Computed values

We ran ωB97M-V//ωB97X-D3(BJ) on the gas-phase ion-pair formation e⁻ + GaMe2(OiPr) → GaMe(OiPr)⁺ + CH3⁻ + e⁻ (remark: not checked against measurements) and found that its thermochemical threshold at 0 K is 9.47 eV.